{"formula": "KSrHg₂", "sg": "No. 123", "xc": "isotropic Eliashberg theory in PBEsol", "superconducting temperature by isotropic Eliashberg theory [K]": 1.7}
{"formula": "La₂NiPd₅", "sg": "No. 123", "xc": "isotropic Eliashberg theory in PBEsol", "superconducting temperature by isotropic Eliashberg theory [K]": 0.0}